Calculated properties

Task: estimate the DD-PBE0 on HSE06 geometries result for the complex formed by Ta replacing Zr and Sr replacing Zr in monoclinic ZrO2 (P21/c) (charge 0, spin 1/2, about C1 symmetry, nucleus: Zr with 7 O at 1.98 to 2.47 Å, 2.1 Å from the atom with the most spin) (remark: this charge is never the stable one; the isotropic part lacks core polarization).
Answer: ⁹¹Zr anisotropic hyperfine coupling constant b (A∥ = a + 2b) -0.95 MHz

Task: estimate the r²SCAN on HSE06 geometries result for the complex formed by Si replacing Hf and C replacing O in HfZrO4 (Pc) (polar orthorhombic phase, Hf and Zr in alternate (001) planes, charge +1, spin 1/2, on the O site with 2 Hf and 1 Zr at a mean 2.11 Å, about C1 symmetry, nucleus: Zr with 7 O at 2.09 to 2.26 Å, 3.12 Å from the atom with the most spin) (remark: the isotropic part lacks core polarization; in a test radical the isotropic part was over 25% off the all-electron value).
Answer: ⁹¹Zr anisotropic hyperfine coupling constant b (A∥ = a + 2b) -1.60 MHz

Q: What does DFT-HSE06 give for F on O's site next to P on Si's site in ZrSiO4 (I41/amd) (charge -1, spin 1/2, about C1 symmetry, nucleus: Zr with 1 F at 2.10 Å and 7 O at 2.17 to 2.33 Å, 3.47 Å from the atom with the most spin) (remark: hardly checked against measurements for such a metal; this charge is never the stable one; the orbital term is left out, and may be large; the isotropic part lacks core polarization)?
A: The ⁹¹Zr anisotropic hyperfine coupling constant b (A∥ = a + 2b) is -8.81 MHz.

Q: What does r²SCAN on HSE06 geometries give for Y on Hf's site next to Zr on Hf's site in monoclinic HfO2 (P21/c) (charge 0, spin 1/2, about C1 symmetry, nucleus: Zr with 7 O at 1.99 to 2.26 Å, part of the defect, 3.72 Å from the atom with the most spin) (remark: the isotropic part lacks core polarization; in a test radical the isotropic part was over 25% off the all-electron value)?
A: The ⁹¹Zr anisotropic hyperfine coupling constant b (A∥ = a + 2b) is -0.10 MHz.